{"compound": "a 5-layer stack of MoS2 in AbA CaC AbA BcB CaC stacking", "system": "sites lettered from the bottom, anions in capitals", "method": "r2SCAN+rVV10", "remark": "not checked against measurements", "interlayer binding energy per unit area per interface [meV/Å^2]": 22.13}
{"compound": "a parallel bilayer of WS2 sliding from AbA BcB to AbA CaC stacking", "system": "at +1% biaxial strain, sites lettered from the bottom, anions in capitals", "method": "rev-vdW-DF2", "remark": "not checked against measurements; sensitive to the choice of valence shells", "binding energy per area between adjacent layers [meV/Å^2]": 22.08, "sliding energy barrier [meV per unit cell]": 15.94, "energy barrier per unit area for interlayer sliding [meV/Å^2]": 1.796, "peak interlayer shear stress τ_max [MPa]": 493}
{"compound": "5-layer stack of WSe2 in AbA BaB AcA CaC AcA stacking", "system": "stacking sequence read from the bottom up, capital letters denote anions", "method": "DFT (LDA)", "remark": "not checked against measurements; the LDA lacks long-range dispersion", "interlayer binding energy per unit area per interface [meV/Å^2]": 13.18}
{"compound": "5-layer stack of BN in Ab Ca Ab Ba Ac stacking", "system": "stacking sequence read from the bottom up, capital letters denote anions", "method": "r2SCAN+rVV10", "remark": "not checked against measurements", "interlayer binding energy per unit area per interface [meV/Å^2]": 21.49, "Δφ (electrostatic potential in vacuum, above minus below) [mV]": 125.2, "out-of-plane 2D polarisation (positive upwards) [pC/m]": 1.109}
{"compound": "5-layer stack of InSe in AbbA CaaC AbbA CaaC AbbA stacking", "system": "stacking sequence read from the bottom up, capital letters denote anions", "method": "DFT (LDA)", "remark": "not checked against measurements; the LDA lacks long-range dispersion", "interlayer binding energy per unit area per interface [meV/Å^2]": 10.19}
{"compound": "bilayer of WSSe (Se-W-S from the bottom) on MoSe2 sliding from AbA BcB to AbA CaC stacking", "system": "stacking written from the bottom layer up, anion sites capitalized, lattice mismatch fully accommodated by strain", "method": "rev-vdW-DF2", "remark": "not checked against measurements; sensitive to the choice of valence shells", "interlayer binding energy E_b (AbA CaC stacking) [meV/Å^2]": 22.35, "activation barrier E_a for lateral sliding from the AbA CaC stacking order [meV per unit cell]": 16.53, "E_barrier/area for interlayer sliding from AbA CaC [meV/Å^2]": 1.794, "sliding barrier (out of AbA BcB stacking) [meV per unit cell]": 14.92, "maximum interlayer shear stress τ_max (from AbA CaC stacking) [MPa]": 476}
{"compound": "4-layer stack of H-MoTe2 in AbA BcB CaC AcA stacking", "system": "stacking sequence read from the bottom up, capital letters denote anions", "method": "DFT (LDA)", "remark": "not checked against measurements; the LDA lacks long-range dispersion", "interlayer binding energy per unit area per interface [meV/Å^2]": 14.30}